Simulation summary

- CsSc2F7 (Cmmm, orthorhombic), Ti_Sc defect, 1-in-8 replacement: DFT-PBEsol net spin moment of the cell 1 μB, largest spin moment on one atom 0.747 μB
- reidite (ZrSiO4) (I41/a), In substituting for Si, 1 in 10: optB88-vdW net spin moment of the cell 0.999 μB, largest spin moment on one atom 0.077 μB
- K2VCl3F (Immm), Br substituting for Cl (next to 1 V), 1 in 15: DFT-PBEsol (remark: not the ground state) net spin moment of the cell 15 μB, largest spin moment on one atom 2.289 μB
- rhombohedral KNbO3 (R3m), Ge substituting for Nb, 1 in 7: r2SCANh (remark: doubtful) net spin moment of the cell 0.500 μB, largest spin moment on one atom 0.030 μB
- rutile GeO2 (P42/mnm), Mo substituting for Ge, 1 in 8: DFT-r2SCAN net spin moment of the cell 2 μB
- α-La2W2O9, Bi_W defect (5-fold site), 1-in-4 replacement: TASK net spin moment of the cell 1 μB, largest spin moment on one atom 0.540 μB
- cubic CaSiO3 perovskite (Pm-3m), Pd substituting for Ca, 25% Pd: DFT-HSE06 net spin moment of the cell 2 μB, largest spin moment on one atom 1.385 μB
- beta-lutetium pyrosilicate, Ta_Lu defect, 25% Ta-doped: r2SCAN+SOC net spin moment of the cell 1.951 μB, largest spin moment on one atom 1.373 μB, largest orbital moment on one atom, in size 0.168 μB
- RuAsSe (P2_1, monoclinic), C_As defect (site 1 of 2), 1-in-12 replacement: r2SCAN+D3(BJ)-ATM net spin moment of the cell 1 μB, largest spin moment on one atom 0.268 μB
- Zn2HfO4 (Imma, orthorhombic), Sb_Zn defect (4-fold site), 1-in-8 replacement: DFT-PBEsol (remark: doubtful: the moment doesn't fit the electron count, so bands are partly filled on this k-mesh) net spin moment of the cell 0.835 μB, largest spin moment on one atom 0.226 μB
- Ti3Au2In (P4/mmm, tetragonal), neutral In_i defect, 24-site supercell: TASK (remark: doubtful) net spin moment of the cell 16.29 μB
- α′-CoFe: DFT-PBEsol net spin moment of the cell 71.29 μB, largest spin moment on one atom 2.750 μB [experiment: ordered moment = 2.9 μB (for Fe, ordered alloy, neutron diffraction and magnetometer)]
- rock-salt lead sulphide, Nb_Pb defect, 1-in-16 replacement: r2SCAN0 net spin moment of the cell 3 μB, largest spin moment on one atom 2.122 μB
- Sr2LaInTe4 (P2/m, monoclinic), I_Te defect (next to 2 In, 1 La and 3 Sr), 1-in-16 replacement: r2SCAN+D3(BJ) (remark: doubtful) net spin moment of the cell 0.166 μB, largest spin moment on one atom 0.029 μB
- Rb2MnBr4 (I4/mmm, tetragonal), Se_Br defect (next to 1 Mn), 1-in-16 replacement: DFT-r2SCAN net spin moment of the cell 1 μB, largest spin moment on one atom 4.548 μB
- lithium titanium pyrophosphate (LiTiP2O7) (P2_1, monoclinic), neutral V_Ti defect, 44-site supercell: DFT-PBEsol net spin moment of the cell 0.000 μB, largest spin moment on one atom 0.000 μB
- MnPdO4, Cl substituting for O (next to 2 Mn and 1 Pd) in a sheet, 1 in 24: r2SCAN+rVV10 (remark: not the ground state) net spin moment of the cell 17 μB, largest spin moment on one atom 2.697 μB
- Ba2BiTaO6 (C2/m), Ni substituting for Bi, 1 in 4: r2SCAN+rVV10 (remark: doubtful: the moment doesn't fit the electron count, so bands are partly filled on this k-mesh) net spin moment of the cell 1.954 μB, largest spin moment on one atom 1.711 μB
- Ti4SnTe8 (I-4m2, tetragonal), neutral Te_Ti defect, 26-site supercell: HSE03 net spin moment of the cell 3.405 μB, largest spin moment on one atom 0.933 μB
- Sc2InGaO6 (R3, rhombohedral), neutral V_In defect, 40-site supercell: DFT-r2SCAN net spin moment of the cell 3 μB, largest spin moment on one atom 0.546 μB
- Ba2LaTaO6 (R-3, rhombohedral), Sr_Ta defect, 1-in-4 replacement: DFT-PBEsol net spin moment of the cell 3 μB, largest spin moment on one atom 0.353 μB
- Heusler Co2FeSi, Mg_Si defect, 1-in-8 replacement: DFT-r2SCAN net spin moment of the cell 46 μB, largest spin moment on one atom 3.052 μB
- Rb2PdF2Cl2 (Cmmm, orthorhombic), S_Cl defect, 1-in-8 replacement: DFT-r2SCAN net spin moment of the cell 1 μB, largest spin moment on one atom 0.457 μB
- Y2H2ClI3 (P3m1), neutral H interstitial, 32-atom cell: rVV10 net spin moment of the cell 1 μB, largest spin moment on one atom 0.097 μB
- Sr2Rh3AgSb4 (P-4m2, tetragonal), Ru_Rh defect (4-fold site), 16.7% Ru-doped: mBEEF (remark: doubtful) net spin moment of the cell 1.105 μB
- YMnRuC2 (I-4m2, tetragonal), Fe_Ru defect, 1-in-5 replacement: SOGGA (remark: doubtful) net spin moment of the cell 2.913 μB
- NaH3Co2Mo2O10 (C2/m, monoclinic), Ga_Co defect, 1-in-4 replacement: WC net spin moment of the cell 8 μB, largest spin moment on one atom 2.435 μB
- beta-beryllia, Pt_Be defect, 1-in-32 replacement: SCAN+rVV10 net spin moment of the cell 1.999 μB, largest spin moment on one atom 1.274 μB
- Ca2VO3 (C2/m, monoclinic), Cr_V defect, 1-in-8 replacement: DFT-r2SCAN net spin moment of the cell 1 μB, largest spin moment on one atom 3.325 μB
- NbSe2Cl2 (P-1, triclinic), Mo_Nb defect, 1-in-6 replacement: MS0 net spin moment of the cell 0.998 μB, largest spin moment on one atom 0.958 μB
- CdSnPSb (I2_12_12_1, orthorhombic), Fe_Sn defect, 1-in-8 replacement: rMS-RPBEl net spin moment of the cell 4.074 μB, largest spin moment on one atom 3.259 μB
- VPd5As (P4/mmm), neutral Pd vacancy (12-fold site), 28-atom cell: r2SCAN+rVV10 (remark: doubtful) net spin moment of the cell 7.961 μB